Relaxed structures from a DFT study of Ni on W's site beside a vacancy of Se in free-standing monolayer 2H-WSe2

They can include metastable forms and reference structures, such as a clean host or a free molecule. Learned potentials proposed many of the starting structures, and made any amorphous part.

A slab (NiSe71W35, charge -1, net moment 1 μB), relaxed in HSE06:
107
Lattice="19.7233 0 0 -9.8616 17.0809 0 0 0 19" pbc="T T F"
Se 3.329 1.924 7.824
Se 16.394 1.923 7.826
Se -1.661 4.73 7.85
Se 1.661 4.73 7.85
Se -6.521 13.241 7.847
Se 6.521 13.241 7.849
Se -8.07 16.077 7.773
Se -4.86 16.114 7.838
Se 4.862 16.115 7.839
Se 8.073 16.078 7.779
Se 6.59 1.914 7.882
Se 9.862 1.909 7.895
Se 13.134 1.914 7.882
Se 4.943 4.765 7.894
Se 8.222 4.759 7.903
Se 11.501 4.759 7.904
Se 14.78 4.765 7.894
Se -3.287 7.583 7.894
Se 0 7.573 7.892
Se 3.287 7.583 7.894
Se 6.577 7.601 7.904
Se 9.861 7.603 7.909
Se 13.146 7.601 7.904
Se -4.917 10.42 7.895
Se -1.638 10.422 7.889
Se 1.638 10.422 7.889
Se 4.917 10.42 7.895
Se 8.216 10.445 7.892
Se 11.507 10.445 7.892
Se -3.262 13.266 7.879
Se 0 13.27 7.885
Se 3.262 13.266 7.88
Se 9.861 13.316 7.876
Se -1.623 16.128 7.876
Se 1.623 16.128 7.876
Se -0.001 1.59 8.248
Ni 9.861 16.489 9.332
W 9.862 0.001 9.548
W 3.389 0.052 9.467
W 16.334 0.052 9.47
W 1.671 2.857 9.469
W 4.931 2.86 9.533
W 14.792 2.86 9.534
W 18.052 2.858 9.47
W 0 5.65 9.533
W -6.559 11.383 9.547
W 6.559 11.384 9.548
W 9.862 11.411 9.538
W -8.122 14.247 9.491
W -4.911 14.222 9.523
W -1.633 14.231 9.543
W 1.633 14.231 9.544
W 4.911 14.222 9.525
W 8.123 14.247 9.492
W -3.263 17.075 9.53
W 3.263 17.076 9.531
W 8.22 2.855 9.556
W 11.503 2.855 9.556
W -3.275 5.687 9.555
W 3.275 5.687 9.554
W 6.579 5.706 9.564
W 9.861 5.704 9.568
W 13.144 5.706 9.564
W -4.923 8.532 9.562
W -1.643 8.527 9.552
W 1.643 8.527 9.552
W 4.923 8.532 9.563
W 8.216 8.556 9.564
W 11.507 8.556 9.564
W -3.274 11.376 9.551
W 0 11.375 9.551
W 3.274 11.376 9.551
Se 9.862 13.373 11.134
Se -8.19 16.204 11.066
Se 8.186 16.205 11.073
Se 3.245 1.899 11.172
Se 6.565 1.896 11.2
Se 9.861 1.899 11.214
Se 13.157 1.896 11.2
Se 16.477 1.901 11.173
Se -1.615 4.685 11.197
Se 1.615 4.684 11.196
Se 4.925 4.744 11.21
Se 8.217 4.749 11.225
Se 11.506 4.749 11.225
Se 14.797 4.744 11.21
Se -3.276 7.574 11.221
Se 0 7.551 11.198
Se 3.276 7.574 11.221
Se 6.574 7.602 11.227
Se 9.862 7.608 11.225
Se 13.149 7.602 11.227
Se -4.921 10.437 11.215
Se -1.638 10.424 11.215
Se 1.638 10.424 11.215
Se 4.921 10.437 11.215
Se 8.223 10.471 11.211
Se 11.5 10.471 11.211
Se -6.553 13.293 11.198
Se -3.28 13.285 11.2
Se 0 13.279 11.209
Se 3.279 13.285 11.201
Se 6.554 13.294 11.199
Se -4.916 16.138 11.174
Se -1.64 16.131 11.206
Se 1.64 16.131 11.206
Se 4.915 16.138 11.176

A slab (NiSe71W35, charge -2), relaxed in HSE06:
107
Lattice="19.7233 0 0 -9.8616 17.0809 0 0 0 19" pbc="T T F"
Se 6.528 1.897 7.814
Se 9.862 1.898 7.793
Se 13.196 1.897 7.814
Se 4.895 4.741 7.811
Se 8.205 4.736 7.788
Se 11.518 4.736 7.788
Se 14.828 4.741 7.811
Se -1.597 4.756 7.825
Se 1.597 4.756 7.826
Se -3.268 7.599 7.8
Se 0 7.596 7.83
Se 3.268 7.599 7.799
Se 6.561 7.585 7.787
Se 9.862 7.584 7.785
Se 13.162 7.585 7.787
Se -4.916 10.435 7.794
Se -1.637 10.448 7.801
Se 1.637 10.448 7.801
Se 4.916 10.435 7.794
Se 8.21 10.432 7.799
Se 11.513 10.432 7.799
Se -6.556 13.269 7.797
Se -3.289 13.294 7.811
Se 0 13.297 7.8
Se 3.288 13.294 7.811
Se 6.555 13.269 7.797
Se 9.861 13.269 7.838
Se -4.958 16.136 7.825
Se -1.656 16.142 7.806
Se 1.656 16.142 7.806
Se 4.958 16.136 7.825
Se 3.152 1.904 7.882
Se 16.572 1.904 7.883
Se -8.263 16.165 7.966
Se 8.261 16.165 7.966
W 6.563 5.692 9.45
W 9.862 5.685 9.441
W 13.161 5.692 9.45
W 8.21 8.525 9.446
W 11.513 8.525 9.446
W 3.341 0.013 9.539
W 9.862 0.007 9.457
W 16.382 0.012 9.54
W 8.207 2.844 9.451
W 11.516 2.843 9.451
W 4.889 2.858 9.482
W 14.834 2.858 9.483
W -3.265 5.724 9.474
W 0 5.719 9.514
W 3.265 5.724 9.474
W -4.921 8.539 9.453
W 4.921 8.539 9.453
W -1.644 8.564 9.473
W 1.644 8.564 9.473
W -6.548 11.373 9.461
W -3.279 11.387 9.462
W 0 11.402 9.464
W 3.279 11.387 9.462
W 6.548 11.373 9.461
W 9.862 11.359 9.465
W 8.159 14.125 9.507
W 11.564 14.126 9.507
W -4.931 14.226 9.482
W -1.639 14.242 9.464
W 1.639 14.242 9.464
W 4.931 14.226 9.482
W -3.302 17.074 9.475
W 3.302 17.074 9.475
W -1.602 2.983 9.587
W 1.603 2.982 9.586
Ni 9.861 16.262 9.596
Se 0 1.694 10.775
Se 6.561 1.91 11.121
Se 9.862 1.907 11.11
Se 13.163 1.91 11.122
Se 8.215 4.743 11.103
Se 11.509 4.743 11.103
Se 4.926 4.759 11.123
Se 14.797 4.759 11.123
Se -3.289 7.617 11.132
Se 0 7.638 11.146
Se 3.289 7.616 11.132
Se 6.57 7.585 11.109
Se 9.862 7.579 11.101
Se 13.153 7.585 11.109
Se -4.917 10.425 11.121
Se 4.917 10.425 11.121
Se 8.208 10.411 11.114
Se 11.515 10.411 11.114
Se -1.64 10.458 11.131
Se 1.64 10.458 11.131
Se 9.862 13.224 11.143
Se -3.274 13.282 11.126
Se 0 13.297 11.127
Se 3.273 13.282 11.126
Se -1.639 16.142 11.124
Se 1.639 16.142 11.124
Se 3.27 1.915 11.175
Se 16.454 1.914 11.174
Se -1.663 4.819 11.215
Se 1.663 4.818 11.215
Se -6.532 13.229 11.166
Se 6.531 13.228 11.166
Se -8.179 16.059 11.168
Se -4.903 16.109 11.173
Se 4.902 16.109 11.173
Se 8.178 16.058 11.168

A slab (NiSe71W35, charge +2), relaxed in rev-vdW-DF2:
107
Lattice="19.8263 0 0 -9.9132 17.1701 0 0 0 19" pbc="T T F"
Se 3.294 1.935 7.804
Se 6.609 1.923 7.842
Se 13.217 1.923 7.842
Se 16.533 1.935 7.804
Se -1.665 4.817 7.762
Se 1.665 4.817 7.762
Se 0 7.65 7.843
Se -1.653 10.498 7.843
Se 1.653 10.498 7.843
Se -6.575 13.308 7.806
Se -3.293 13.347 7.843
Se 3.293 13.347 7.843
Se 6.575 13.308 7.806
Se 9.913 13.318 7.814
Se 0 13.356 7.845
Se -8.211 16.158 7.792
Se -4.919 16.196 7.79
Se -1.647 16.224 7.846
Se 1.647 16.224 7.846
Se 4.919 16.196 7.79
Se 8.211 16.158 7.792
Se 9.913 1.917 7.858
Se 4.964 4.778 7.853
Se 8.262 4.77 7.869
Se 11.565 4.77 7.87
Se 14.862 4.778 7.854
Se -3.315 7.636 7.852
Se 3.315 7.636 7.852
Se 6.614 7.625 7.859
Se 9.913 7.618 7.869
Se 13.213 7.625 7.859
Se -4.954 10.477 7.855
Se 4.954 10.477 7.855
Se 8.259 10.468 7.851
Se 11.568 10.468 7.852
Se 0 1.693 8.107
Ni 9.913 16.673 9.332
W -1.613 2.994 9.43
W 1.613 2.994 9.43
W 3.361 0.011 9.451
W 6.592 0.006 9.515
W 9.913 0.009 9.535
W 13.235 0.006 9.515
W 16.465 0.011 9.451
W 4.937 2.863 9.515
W 8.254 2.857 9.544
W 11.572 2.857 9.544
W 14.889 2.863 9.516
W -3.281 5.714 9.53
W 0 5.692 9.494
W 3.281 5.714 9.53
W 6.604 5.727 9.548
W 13.222 5.727 9.549
W -1.66 8.593 9.526
W 1.66 8.593 9.526
W 4.963 8.575 9.543
W 8.258 8.577 9.548
W 11.568 8.577 9.549
W 14.863 8.575 9.543
W -3.303 11.444 9.531
W 0 11.447 9.529
W 3.303 11.444 9.531
W 6.612 11.44 9.53
W 9.913 11.435 9.524
W 13.215 11.44 9.53
W -8.217 14.267 9.476
W -4.965 14.308 9.508
W -1.65 14.314 9.526
W 1.65 14.314 9.527
W 4.965 14.308 9.508
W 8.217 14.267 9.476
W 9.913 5.717 9.555
Se -8.32 16.288 11.031
Se 8.32 16.288 11.031
Se 3.166 1.926 11.14
Se 16.66 1.926 11.14
Se 6.577 1.905 11.211
Se 9.913 1.905 11.228
Se 13.249 1.905 11.212
Se -1.606 4.76 11.218
Se 1.606 4.76 11.218
Se 4.937 4.759 11.211
Se 8.254 4.762 11.232
Se 11.572 4.762 11.233
Se 14.889 4.759 11.211
Se -3.297 7.623 11.215
Se 0 7.616 11.185
Se 3.297 7.623 11.215
Se 6.606 7.628 11.238
Se 9.913 7.625 11.235
Se 13.22 7.628 11.238
Se -4.956 10.493 11.217
Se -1.651 10.494 11.216
Se 1.651 10.494 11.216
Se 4.956 10.493 11.217
Se 8.264 10.494 11.22
Se 11.562 10.494 11.22
Se -6.606 13.358 11.206
Se -3.31 13.362 11.203
Se 0 13.359 11.212
Se 3.31 13.362 11.203
Se 6.606 13.358 11.206
Se 9.913 13.376 11.168
Se -4.975 16.22 11.192
Se -1.665 16.224 11.206
Se 1.665 16.224 11.206
Se 4.975 16.22 11.192

A slab (NiSe161W80, charge +2), relaxed in r2SCAN+rVV10:
242
Lattice="29.6926 0 0 -14.8463 25.7145 0 0 0 19" pbc="T T F"
Se 3.279 1.934 7.8
Se 6.596 1.925 7.849
Se 23.097 1.925 7.849
Se 26.413 1.934 7.801
Se -1.662 4.827 7.752
Se 1.662 4.827 7.752
Se 0 7.658 7.85
Se -11.504 21.842 7.799
Se 11.504 21.842 7.799
Se 14.846 21.854 7.803
Se -13.141 24.688 7.774
Se -9.855 24.738 7.785
Se 9.855 24.738 7.785
Se 13.141 24.688 7.774
Se 9.899 1.915 7.886
Se 13.197 1.913 7.905
Se 16.496 1.912 7.905
Se 19.793 1.915 7.887
Se 4.958 4.781 7.856
Se 8.252 4.771 7.89
Se 11.55 4.766 7.906
Se 14.846 4.765 7.913
Se 18.143 4.766 7.907
Se 21.44 4.771 7.89
Se 24.735 4.782 7.856
Se -3.315 7.643 7.865
Se 3.315 7.643 7.864
Se 6.609 7.63 7.884
Se 9.902 7.62 7.906
Se 13.198 7.616 7.917
Se 16.495 7.616 7.917
Se 19.79 7.62 7.907
Se 23.084 7.63 7.884
Se -4.956 10.487 7.889
Se -1.654 10.501 7.87
Se 1.654 10.501 7.87
Se 4.956 10.487 7.889
Se 8.253 10.475 7.903
Se 11.55 10.468 7.912
Se 14.846 10.466 7.916
Se 18.143 10.468 7.912
Se 21.44 10.475 7.904
Se -6.601 13.332 7.898
Se -3.302 13.343 7.891
Se 0 13.347 7.888
Se 3.302 13.343 7.891
Se 6.601 13.332 7.897
Se 9.898 13.321 7.903
Se 13.196 13.315 7.905
Se 16.496 13.315 7.905
Se 19.795 13.321 7.904
Se -8.244 16.177 7.891
Se -4.948 16.19 7.894
Se -1.65 16.198 7.894
Se 1.65 16.198 7.894
Se 4.948 16.19 7.894
Se 8.244 16.177 7.891
Se 11.543 16.165 7.886
Se 14.846 16.161 7.886
Se 18.149 16.165 7.886
Se -9.886 19.017 7.868
Se -6.591 19.039 7.881
Se 6.591 19.039 7.881
Se 9.886 19.017 7.868
Se 13.191 19.007 7.853
Se 16.502 19.007 7.853
Se -3.296 19.051 7.893
Se 0 19.054 7.896
Se 3.296 19.051 7.893
Se -8.229 21.89 7.857
Se -4.941 21.906 7.879
Se -1.648 21.912 7.895
Se 1.648 21.912 7.895
Se 4.941 21.906 7.879
Se 8.229 21.89 7.857
Se -6.588 24.77 7.866
Se -3.295 24.77 7.891
Se 0 24.77 7.9
Se 3.295 24.77 7.891
Se 6.588 24.77 7.866
Se 0 1.666 8.157
Ni 14.846 25.154 9.299
W 3.356 0.004 9.42
W 26.336 0.004 9.421
W -1.6 3.02 9.404
W 1.6 3.019 9.404
W -13.144 22.801 9.445
W 13.144 22.801 9.445
W 6.571 0.006 9.503
W 9.891 0.009 9.547
W 19.802 0.009 9.547
W 23.122 0.006 9.503
W 4.918 2.867 9.495
W 8.23 2.855 9.542
W 21.462 2.855 9.543
W 24.774 2.867 9.495
W -3.274 5.712 9.515
W 0 5.694 9.473
W 3.274 5.712 9.514
W 6.587 5.723 9.544
W 23.105 5.723 9.545
W -1.658 8.588 9.522
W 1.658 8.588 9.521
W 4.954 8.575 9.547
W 24.738 8.575 9.547
W 0 11.432 9.543
W 9.899 17.13 9.549
W 13.195 17.128 9.542
W 16.498 17.128 9.542
W 19.794 17.13 9.549
W -8.25 19.994 9.533
W 8.25 19.994 9.533
W 11.549 19.985 9.514
W 14.846 19.979 9.501
W 18.144 19.985 9.514
W -9.911 22.855 9.49
W -6.601 22.863 9.53
W 6.601 22.863 9.53
W 9.911 22.855 9.49
W 13.194 0.005 9.565
W 16.498 0.005 9.565
W 11.538 2.86 9.567
W 14.846 2.859 9.575
W 18.154 2.86 9.567
W 9.894 5.714 9.568
W 13.195 5.712 9.58
W 16.497 5.712 9.58
W 19.799 5.714 9.568
W 8.246 8.569 9.567
W 11.546 8.567 9.58
W 14.846 8.566 9.584
W 18.147 8.567 9.58
W 21.447 8.569 9.567
W -6.599 11.429 9.564
W -3.298 11.433 9.551
W 3.298 11.433 9.551
W 6.599 11.429 9.564
W 9.898 11.422 9.574
W 13.197 11.42 9.579
W 16.496 11.42 9.579
W 19.794 11.423 9.574
W -4.951 14.287 9.562
W -1.651 14.291 9.557
W 1.651 14.291 9.557
W 4.951 14.287 9.561
W 8.248 14.281 9.565
W 11.548 14.276 9.566
W 14.846 14.272 9.566
W 18.145 14.276 9.566
W 21.444 14.281 9.565
W -6.6 17.143 9.556
W -3.301 17.147 9.56
W 0 17.149 9.561
W 3.301 17.147 9.56
W 6.6 17.143 9.556
W -4.953 20.005 9.551
W -1.651 20.007 9.56
W 1.651 20.007 9.56
W 4.953 20.005 9.551
W -3.305 22.864 9.555
W 0 22.864 9.563
W 3.305 22.864 9.555
Se -13.256 24.82 10.979
Se 13.256 24.82 10.979
Se 3.14 1.918 11.091
Se 26.552 1.918 11.091
Se 14.846 21.921 11.119
Se 6.546 1.904 11.18
Se 9.874 1.905 11.219
Se 13.189 1.906 11.234
Se 16.504 1.905 11.234
Se 19.819 1.905 11.219
Se 23.147 1.904 11.18
Se -1.601 4.764 11.185
Se 1.601 4.763 11.185
Se 4.919 4.752 11.181
Se 8.227 4.756 11.215
Se 11.537 4.758 11.239
Se 14.846 4.758 11.245
Se 18.155 4.758 11.239
Se 21.466 4.756 11.215
Se 24.774 4.752 11.181
Se -3.289 7.612 11.191
Se 0 7.606 11.157
Se 3.289 7.612 11.19
Se 6.587 7.615 11.223
Se 9.889 7.614 11.239
Se 13.193 7.614 11.248
Se 16.499 7.614 11.248
Se 19.803 7.614 11.239
Se 23.105 7.615 11.223
Se -4.942 10.475 11.22
Se -1.646 10.473 11.208
Se 1.647 10.473 11.207
Se 4.942 10.474 11.22
Se 8.242 10.473 11.235
Se 11.544 10.472 11.245
Se 14.846 10.472 11.248
Se 18.148 10.472 11.245
Se 21.45 10.473 11.235
Se -6.596 13.333 11.231
Se -3.297 13.334 11.223
Se 0 13.332 11.217
Se 3.297 13.334 11.223
Se 6.596 13.333 11.231
Se 9.896 13.331 11.235
Se 13.196 13.33 11.238
Se 16.496 13.33 11.238
Se 19.796 13.331 11.235
Se -8.249 16.192 11.224
Se -4.951 16.195 11.225
Se -1.651 16.195 11.225
Se 1.651 16.195 11.225
Se 4.951 16.195 11.225
Se 8.249 16.192 11.223
Se 11.549 16.189 11.221
Se 14.846 16.189 11.216
Se 18.143 16.189 11.221
Se -9.905 19.048 11.198
Se 9.905 19.048 11.198
Se 13.202 19.049 11.186
Se 16.49 19.049 11.186
Se -6.607 19.055 11.213
Se -3.305 19.056 11.222
Se 0 19.055 11.226
Se 3.305 19.056 11.222
Se 6.607 19.055 11.213
Se -11.549 21.904 11.168
Se -8.267 21.915 11.179
Se -4.964 21.914 11.212
Se -1.655 21.913 11.224
Se 1.655 21.913 11.224
Se 4.964 21.914 11.212
Se 8.267 21.915 11.179
Se 11.549 21.904 11.168
Se -9.93 24.765 11.155
Se -6.63 24.774 11.188
Se -3.313 24.768 11.221
Se 0 24.767 11.23
Se 3.313 24.767 11.221
Se 6.63 24.774 11.188
Se 9.93 24.765 11.155

A slab (NiSe71W35, charge +1, net moment 1 μB), relaxed in rev-vdW-DF2:
107
Lattice="19.8263 0 0 -9.9132 17.1701 0 0 0 19" pbc="T T F"
Se 3.314 1.94 7.79
Se 6.613 1.925 7.836
Se 13.213 1.925 7.837
Se 16.513 1.94 7.79
Se -1.664 4.79 7.781
Se 1.664 4.79 7.781
Se 4.963 4.783 7.85
Se 14.864 4.783 7.85
Se -3.309 7.631 7.846
Se 0 7.636 7.842
Se 3.309 7.631 7.846
Se -4.95 10.476 7.847
Se -1.65 10.491 7.839
Se 1.65 10.491 7.839
Se 4.95 10.476 7.847
Se 8.258 10.474 7.843
Se 11.569 10.474 7.843
Se -6.568 13.307 7.794
Se -3.289 13.345 7.834
Se 3.289 13.345 7.834
Se 6.568 13.307 7.794
Se 9.913 13.329 7.808
Se 0 13.354 7.837
Se -8.191 16.158 7.774
Se -4.915 16.198 7.783
Se -1.644 16.224 7.837
Se 1.644 16.224 7.837
Se 4.915 16.198 7.783
Se 8.191 16.158 7.774
Se 9.913 1.919 7.851
Se 8.262 4.775 7.861
Se 11.564 4.775 7.861
Se 6.611 7.628 7.854
Se 9.913 7.624 7.862
Se 13.215 7.628 7.854
Se 0 1.644 8.168
Ni 9.913 16.591 9.318
W 3.375 0.035 9.443
W 16.451 0.035 9.444
W -1.643 2.943 9.441
W 1.643 2.943 9.441
W 6.601 0.003 9.507
W 9.913 0.008 9.525
W 13.226 0.003 9.507
W 4.944 2.867 9.511
W 8.256 2.862 9.535
W 11.57 2.862 9.535
W 14.882 2.867 9.511
W -3.284 5.72 9.528
W 0 5.691 9.499
W 3.284 5.72 9.528
W 6.607 5.729 9.54
W 9.913 5.721 9.546
W 13.219 5.729 9.541
W -1.657 8.586 9.522
W 1.657 8.586 9.522
W 4.957 8.576 9.536
W 8.258 8.583 9.539
W 11.568 8.583 9.539
W 14.869 8.576 9.536
W -6.608 11.442 9.52
W -3.3 11.443 9.523
W 0 11.446 9.522
W 3.3 11.443 9.523
W 6.608 11.442 9.52
W 9.913 11.44 9.512
W -8.2 14.277 9.462
W -4.96 14.305 9.497
W -1.649 14.314 9.518
W 1.649 14.314 9.518
W 4.96 14.305 9.497
W 8.2 14.277 9.462
Se -8.313 16.296 11.01
Se 8.313 16.295 11.01
Se 9.913 13.39 11.146
Se 3.206 1.922 11.154
Se 6.586 1.905 11.202
Se 9.913 1.907 11.216
Se 13.24 1.905 11.202
Se 16.621 1.922 11.154
Se -1.614 4.744 11.207
Se 1.614 4.744 11.207
Se 4.942 4.764 11.205
Se 8.256 4.766 11.223
Se 11.571 4.766 11.224
Se 14.884 4.764 11.205
Se -3.295 7.623 11.212
Se 0 7.61 11.185
Se 3.295 7.623 11.212
Se 6.606 7.632 11.226
Se 9.913 7.632 11.224
Se 13.221 7.632 11.226
Se -4.954 10.494 11.208
Se -1.65 10.492 11.208
Se 1.65 10.492 11.207
Se 4.954 10.494 11.207
Se 8.264 10.502 11.208
Se 11.562 10.502 11.208
Se -6.603 13.361 11.195
Se -3.308 13.362 11.192
Se 0 13.359 11.202
Se 3.308 13.362 11.192
Se 6.603 13.36 11.195
Se -4.971 16.22 11.18
Se -1.661 16.224 11.198
Se 1.661 16.223 11.198
Se 4.971 16.219 11.18

A slab (NiSe161W80, charge +1, net moment 1 μB), relaxed in r2SCAN+rVV10:
242
Lattice="29.6926 0 0 -14.8463 25.7145 0 0 0 19" pbc="T T F"
Se 3.308 1.938 7.788
Se 6.605 1.924 7.846
Se 23.088 1.924 7.846
Se 26.385 1.938 7.789
Se -1.664 4.795 7.78
Se 1.664 4.795 7.78
Se 13.191 19.017 7.845
Se 16.502 19.017 7.845
Se -11.501 21.849 7.793
Se 11.5 21.849 7.793
Se -8.225 21.891 7.849
Se 8.225 21.891 7.849
Se 14.846 21.869 7.8
Se -13.128 24.698 7.765
Se -9.85 24.742 7.784
Se 9.85 24.742 7.784
Se 13.127 24.698 7.765
Se 9.903 1.914 7.878
Se 13.199 1.911 7.893
Se 16.494 1.911 7.893
Se 19.789 1.914 7.879
Se 4.958 4.784 7.856
Se 8.254 4.772 7.881
Se 11.55 4.767 7.896
Se 14.846 4.766 7.901
Se 18.142 4.767 7.896
Se 21.439 4.772 7.881
Se 24.734 4.784 7.857
Se -3.309 7.635 7.862
Se 0 7.638 7.854
Se 3.309 7.635 7.862
Se 6.606 7.63 7.881
Se 9.902 7.622 7.897
Se 13.198 7.619 7.904
Se 16.495 7.619 7.904
Se 19.791 7.622 7.897
Se 23.087 7.63 7.881
Se -4.953 10.482 7.884
Se -1.652 10.49 7.87
Se 1.652 10.49 7.87
Se 4.953 10.483 7.884
Se 8.251 10.476 7.895
Se 11.549 10.472 7.901
Se 14.846 10.47 7.903
Se 18.144 10.472 7.901
Se 21.441 10.476 7.895
Se -6.598 13.331 7.89
Se -3.3 13.338 7.885
Se 0 13.341 7.883
Se 3.3 13.338 7.885
Se 6.598 13.331 7.89
Se 9.897 13.325 7.894
Se 13.196 13.321 7.894
Se 16.496 13.321 7.894
Se 19.796 13.325 7.894
Se -8.242 16.178 7.883
Se -4.946 16.188 7.886
Se -1.649 16.193 7.887
Se 1.649 16.193 7.887
Se 4.946 16.188 7.886
Se 8.242 16.178 7.883
Se 11.543 16.171 7.877
Se 14.846 16.169 7.876
Se 18.149 16.171 7.877
Se -9.884 19.022 7.86
Se -6.588 19.039 7.872
Se -3.295 19.048 7.883
Se 0 19.05 7.887
Se 3.295 19.048 7.884
Se 6.588 19.039 7.872
Se 9.884 19.022 7.86
Se -4.937 21.904 7.871
Se -1.646 21.908 7.885
Se 1.646 21.908 7.885
Se 4.937 21.904 7.871
Se -6.581 24.768 7.856
Se -3.292 24.768 7.881
Se 0 24.768 7.889
Se 3.292 24.768 7.881
Se 6.581 24.768 7.856
Se 0 1.637 8.203
Ni 14.846 25.112 9.289
W 3.369 0.03 9.419
W 26.324 0.03 9.419
W -1.646 2.956 9.422
W 1.646 2.956 9.422
W -13.134 22.818 9.437
W 13.134 22.818 9.437
W 6.587 0.002 9.498
W 9.896 0.006 9.538
W 19.797 0.006 9.538
W 23.105 0.002 9.498
W 4.931 2.867 9.496
W 8.239 2.859 9.535
W 21.454 2.859 9.535
W 24.762 2.867 9.497
W -3.281 5.716 9.518
W 0 5.688 9.486
W 3.281 5.716 9.518
W 6.594 5.722 9.54
W 23.098 5.722 9.54
W -4.949 8.572 9.543
W -1.655 8.576 9.523
W 1.655 8.576 9.523
W 4.949 8.572 9.543
W -3.297 11.43 9.546
W 0 11.429 9.54
W 3.297 11.43 9.546
W -6.598 17.142 9.547
W 6.598 17.142 9.547
W 9.897 17.133 9.54
W 13.195 17.135 9.533
W 16.498 17.135 9.533
W 19.796 17.133 9.54
W -8.246 19.995 9.525
W -4.95 20.003 9.542
W 4.95 20.003 9.542
W 8.246 19.995 9.525
W 11.545 19.99 9.506
W 14.846 19.988 9.492
W 18.148 19.99 9.506
W -9.903 22.853 9.483
W -6.596 22.863 9.522
W -3.3 22.861 9.545
W 3.3 22.861 9.545
W 6.596 22.863 9.522
W 9.903 22.853 9.483
W 13.196 0.004 9.554
W 16.497 0.004 9.554
W 11.543 2.86 9.556
W 14.846 2.859 9.562
W 18.149 2.86 9.556
W 9.895 5.715 9.558
W 13.196 5.714 9.567
W 16.497 5.714 9.567
W 19.797 5.715 9.558
W 8.247 8.571 9.559
W 11.547 8.57 9.568
W 14.846 8.569 9.571
W 18.146 8.57 9.568
W 21.446 8.571 9.559
W -6.598 11.428 9.556
W 6.598 11.428 9.556
W 9.898 11.426 9.563
W 13.196 11.424 9.567
W 16.496 11.424 9.567
W 19.795 11.426 9.564
W -8.247 14.282 9.556
W -4.949 14.285 9.554
W -1.65 14.288 9.551
W 1.65 14.288 9.551
W 4.949 14.285 9.554
W 8.247 14.282 9.556
W 11.547 14.281 9.555
W 14.846 14.279 9.555
W 18.145 14.281 9.555
W -3.299 17.145 9.551
W 0 17.146 9.553
W 3.299 17.145 9.551
W -1.65 20.004 9.551
W 1.65 20.004 9.551
W 0 22.862 9.552
Se -13.252 24.835 10.966
Se 13.252 24.835 10.966
Se 3.194 1.913 11.116
Se 26.499 1.913 11.116
Se 14.846 21.937 11.105
Se -9.922 24.765 11.146
Se 9.921 24.765 11.146
Se 6.563 1.902 11.175
Se 9.882 1.905 11.209
Se 13.192 1.905 11.223
Se 16.501 1.905 11.223
Se 19.811 1.905 11.209
Se 23.129 1.902 11.175
Se -1.611 4.742 11.177
Se 1.611 4.742 11.177
Se 4.928 4.755 11.18
Se 8.234 4.757 11.209
Se 11.54 4.759 11.227
Se 14.846 4.76 11.232
Se 18.152 4.759 11.227
Se 21.459 4.757 11.21
Se 24.764 4.755 11.18
Se -3.289 7.61 11.194
Se 0 7.596 11.164
Se 3.289 7.61 11.194
Se 6.589 7.616 11.215
Se 9.891 7.616 11.228
Se 13.195 7.617 11.235
Se 16.498 7.617 11.235
Se 19.801 7.616 11.228
Se 23.103 7.616 11.215
Se -4.943 10.473 11.214
Se -1.646 10.468 11.203
Se 1.646 10.468 11.203
Se 4.943 10.473 11.214
Se 8.244 10.475 11.226
Se 11.545 10.475 11.232
Se 14.846 10.475 11.234
Se 18.148 10.475 11.233
Se 21.449 10.475 11.226
Se -6.596 13.333 11.222
Se -3.297 13.332 11.216
Se 0 13.33 11.212
Se 3.297 13.332 11.216
Se 6.596 13.333 11.222
Se 9.897 13.334 11.224
Se 13.197 13.334 11.225
Se 16.496 13.335 11.225
Se 19.796 13.334 11.224
Se -8.249 16.193 11.214
Se -4.95 16.193 11.216
Se -1.65 16.192 11.217
Se 1.65 16.192 11.217
Se 4.95 16.193 11.216
Se 8.249 16.193 11.214
Se 11.549 16.194 11.21
Se 14.846 16.195 11.205
Se 18.143 16.194 11.21
Se -9.902 19.052 11.189
Se -6.604 19.054 11.204
Se -3.303 19.053 11.213
Se 0 19.052 11.217
Se 3.303 19.053 11.213
Se 6.604 19.054 11.204
Se 9.902 19.051 11.189
Se 13.203 19.057 11.177
Se 16.49 19.057 11.177
Se -11.546 21.91 11.16
Se -8.262 21.915 11.171
Se -4.959 21.912 11.202
Se -1.653 21.91 11.215
Se 1.653 21.91 11.215
Se 4.959 21.912 11.202
Se 8.262 21.915 11.172
Se 11.546 21.91 11.16
Se -6.62 24.771 11.183
Se -3.308 24.765 11.211
Se 0 24.765 11.219
Se 3.308 24.765 11.211
Se 6.62 24.771 11.183
